Calculated properties

ScTi5Rh6 (Cmmm) was studied in r2SCAN meta-GGA, where its average volume per atom equals 15 Å3/atom.